AuGeSiP$_3$ in No. 9 was studied in HSE06 hybrid DFT, where its computed least direct gap equals 0.56 eV.
Within r2SCAN meta-GGA, the (10-14) surface of In2Ta4O11 in R-3c is found to have a surface energy of 0.76 J/m2.
Within r2SCAN meta-GGA, the (010) surface of CsAlSeS in P21/c is found to have an ionization energy of 4.70 eV.
LiBe2AlS4 in Pna21 was studied in r2SCAN meta-GGA, where its volume equals 16.8 Å³/atom.